Simulation summary

wurtzite CoO(0001) with 5.7 bridging OH per nm² (a model of cobalt's native oxide), reaction Ru(tmm)(CO)3 → Ru(tmm)(CO)2* + CO (Ru(tmm)(CO)3 = tricarbonyl(trimethylenemethane)ruthenium) at a full inhibitor layer of ethanol (bound by EtOH + OH* → C2H5O* + H2O; 5.7 per nm²), 1.40 nm² cell by r2SCAN+rVV10 (remark: not checked against measurements; from a constrained structure, not a true saddle; the inhibitors move aside, over an unknown barrier) => transition-state energy (relative to the separated reactants) 4.17 eV, activation barrier (from the adsorbed state) 4.55 eV, shift of the transition-state energy by the inhibitor (inhibited less uninhibited surface, each at its best site) 3.47 eV